Computed values

RbKTl2Au4Te4 (space group C2/m)
functional: DFT-LDA
remark: doubtful: it includes the strain energy of another functional's geometry
energy of mixing from KTlAu2Te2 and RbTlAu2Te2 in the P-3m1 structure: 1.421 meV/atom